Compound	Symmetry	Case	Functional	Density of states within about 0.2 eV of the Fermi energy [states/eV per atom]
Ta₂Ti₂GeSi	No. 99	same cell size and shape as Zr₂Ti₂GeSi	WC	0.772